First-principles data

AuGe (space group No. 65) was studied in r2SCAN, where its net magnetic moment μ equals 0.00 μ_B/atom.
Within r2SCAN, K2C8Br (space group No. 166) is found to have a net magnetic moment μ of 0.00 μ_B/atom.
Within r²SCANh, AuGaS2 (space group Ibam) is found to have a net magnetic moment μ of 0.00 μ_B/atom.
BaMg(TeO3)2 (space group No. 148) was studied in r2SCAN, where its net magnetic moment μ equals 0.00 μ_B/atom.
BeGa2S4 (space group No. 82) was studied in r²SCAN+rVV10, where its net magnetic moment μ equals 0.00 μ_B/atom.
ZnSb2 (space group No. 122) was studied in r²SCAN+rVV10, where its net magnetic moment μ equals 0.00 μ_B/atom.
Within r2SCAN, Zn4SiO6 (space group P21) is found to have a net magnetic moment μ of 0.00 μ_B/atom.
Within HSE06, LaY3C2S2 (space group R-3m) is found to have a net magnetic moment μ of 0.00 μ_B/atom.
Within r2SCAN, SrPd4Cu5Zn4 (space group I4/mcm) is found to have a net magnetic moment μ of 0.00 μ_B/atom.
BeO (space group F-43m) was studied in r²SCAN+rVV10, where its net magnetic moment μ equals 0.00 μ_B/atom.
TaBP2O9 (space group No. 120) was studied in r2SCAN, where its net magnetic moment μ equals 0.00 μ_B/atom.
Within r2SCAN, PaBeCSb (space group No. 129) is found to have a net magnetic moment μ of 0.00 μ_B/atom.
Sr3Ca2Ge2N6 (space group C2/m) was studied in r2SCAN, where its net magnetic moment μ equals 0.00 μ_B/atom.
CsCl-type RuSi was studied in r2SCAN, where its net magnetic moment μ equals 0.00 μ_B/atom.
Ti2BS (space group No. 166) was studied in PBEsol, where its net magnetic moment μ equals 0.00 μ_B/atom.
Within r²SCAN+rVV10, Mg2InSbTe2 (space group No. 31) is found to have a net magnetic moment μ of 0.00 μ_B/atom.
Ag3Au3In (space group Cm) was studied in r2SCAN, where its net magnetic moment μ equals 0.00 μ_B/atom.
AlTaO4 (space group No. 13) was studied in r2SCAN, where its net magnetic moment μ equals 0.00 μ_B/atom.
SmPd5Au4 (space group No. 65) was studied in r2SCAN (remark: 4f moments left out), where its net magnetic moment μ equals 0.00 μ_B/atom.
Within r2SCAN, ZrSiO4 (space group No. 141) is found to have a net magnetic moment μ of 0.00 μ_B/atom.
CsInSb2As2 (space group No. 20) was studied in r²SCAN+rVV10, where its net magnetic moment μ equals 0.00 μ_B/atom.
SnPo (space group No. 160) was studied in r²SCAN+rVV10, where its net magnetic moment μ equals 0.00 μ_B/atom.
Within r²SCAN+rVV10, Ba3Sc2Si3Te12 (space group No. 230) is found to have a net magnetic moment μ of 0.00 μ_B/atom.
Within r2SCAN, Li3Pt2In3 (space group P-4m2) is found to have a net magnetic moment μ of 0.00 μ_B/atom.